compound; space group; case; theory; remark; result
cubic Pd-Cu-In compound PdCu4In; F-43m, cubic; iron-on-copper substitution (FeCu), substituted fraction x = 1/16; DFT-LDA; doubtful: it includes the strain energy of another functional's geometry; substitution energy 1.0 eV
tetragonal Ir-Pd compound IrPd8(001) surface; I4/mmm, tetragonal; 5.8 Å thick film; r2SCAN meta-GGA; -; "mean distance to the nearest neighbour 2.676 Å; distance between the film's outermost nuclei 3.951 Å; shortest distance between two atoms 2.651 Å"